Compound & Space group & Case & Method & Result \\
\hline
C2SbSnZr4 & P-6m2 & external pressure of 3 GPa & r2SCAN & lattice constant a 3.391 Å; lattice constant c 14.22 Å; density 7.378 g/cm³; mean distance to the nearest neighbour 2.494 Å; shortest distance from C to its first shell of neighbours 2.312 Å; longest distance from C to its first shell of neighbours 2.316 Å \\
VNi7 & Fm-3m & +1% biaxial strain in the (001) plane & MEAM (force field) & energy relative to the unstrained cell 1.794 meV/atom; mean in-plane stress, positive in tension 2.519 GPa \\